compound	space group	theory	result
Ga1 Li1 Se4 Sn1	I-4	r2SCAN+rVV10	average Bader charge of Li 0.88 e; average Bader charge of Ga 1.07 e; average Bader charge of Sn 1.28 e; average Bader charge of Se -0.81 e
Cr1 Ga2 Ti6	P-62m	r2SCAN	average Bader charge of Ti 0.90 e; average Bader charge of Cr -1.98 e; average Bader charge of Ga -1.69 e
Ga1 Hg1 O5 Pa1	C2/c	r2SCAN	average Bader charge of Hg 1.07 e; average Bader charge of Ga 1.96 e; average Bader charge of Pa 3.04 e; average Bader charge of O -1.21 e
Cu3 Ge1 S2 Se2	Fmm2	r2SCAN	average Bader charge of Cu 0.53 e; average Bader charge of Ge 1.13 e; average Bader charge of Se -0.57 e; average Bader charge of S -0.79 e
La1 Mg3 Pt1	P2<sub>1</sub>/m	r2SCAN	average Bader charge of La 1.30 e; average Bader charge of Mg 0.64 e; average Bader charge of Pt -3.24 e
Cu1 Ir1 Rh2	P4/mmm	r2SCAN	average Bader charge of Rh -0.06 e; average Bader charge of Ir -0.04 e; average Bader charge of Cu 0.16 e
Pb2 Pu1	I4<sub>1</sub>/amd	r2SCAN	average Bader charge of Pu 1.11 e; average Bader charge of Pb -0.56 e
As1 Cl2 Cs5 Se4	Amm2	r2SCAN+rVV10	average Bader charge of Cs 0.82 e; average Bader charge of As 0.71 e; average Bader charge of Se -0.77 e; average Bader charge of Cl -0.86 e
F12 P2 Ra1	P1	r2SCAN+rVV10	average Bader charge of Ra 1.83 e; average Bader charge of P 3.99 e; average Bader charge of F -0.82 e
Ni3 O6 Te1	R-3	r2SCAN+U	average Bader charge of Ni 1.37 e; average Bader charge of Te 3.41 e; average Bader charge of O -1.25 e
Co1 Cu1 Ni2 Sc4	R-3m	r2SCAN	average Bader charge of Sc 1.47 e; average Bader charge of Co -1.44 e; average Bader charge of Ni -1.57 e; average Bader charge of Cu -1.31 e
Cs6 O1 S6 Si2	P2<sub>1</sub>/c	r2SCAN+rVV10	average Bader charge of Cs 0.80 e; average Bader charge of Si 2.87 e; average Bader charge of O -1.72 e; average Bader charge of S -1.47 e
Co4 Cu1 Sc1	F-43m	r2SCAN	average Bader charge of Sc 1.55 e; average Bader charge of Co -0.34 e; average Bader charge of Cu -0.17 e
VMn4Al3	P4/mmm	r2SCAN	average Bader charge of V 0.59 e; average Bader charge of Mn -0.49 e; average Bader charge of Al 0.46 e
Ga4 La3 Pt2	C2/m	r2SCAN	average Bader charge of La 1.48 e; average Bader charge of Pt -1.57 e; average Bader charge of Ga -0.33 e
Sc5Au2	Ibam	r2SCAN	average Bader charge of Sc 1.34 e; average Bader charge of Au -3.35 e
Bi13 O20	I23	r2SCAN	average Bader charge of Bi 1.89 e; average Bader charge of O -1.23 e
Au2 Er1	I4/mmm	r2SCAN	average Bader charge of Er 1.73 e; average Bader charge of Au -0.87 e
Be1 Cl6 Zn2	C2/c	r2SCAN+rVV10	average Bader charge of Zn 1.19 e; average Bader charge of Be 1.72 e; average Bader charge of Cl -0.68 e
Be1 Ce2 Rh3	R-3m	r2SCAN	average Bader charge of Ce 1.22 e; average Bader charge of Rh -1.25 e; average Bader charge of Be 1.30 e
Ca1 In9 Y2	P4/mmm	r2SCAN	average Bader charge of Ca 1.28 e; average Bader charge of Y 1.46 e; average Bader charge of In -0.47 e
Fe7 Ga1	I4/mmm	r2SCAN	average Bader charge of Fe 0.01 e; average Bader charge of Ga -0.09 e
Co2 V1 Zr1	Pnma	r2SCAN	average Bader charge of Zr 1.45 e; average Bader charge of V 0.74 e; average Bader charge of Co -1.10 e
V7 Zn1	R-3m	r2SCAN	average Bader charge of V 0.12 e; average Bader charge of Zn -0.82 e